Calculated properties

[r2SCAN+rVV10] CoIn₆Bi₂(101̄0) slab (P6̄2m), slab thickness = 13.8 Å: N(E) within ~0.2 eV of E_F = 0.538 states/eV per atom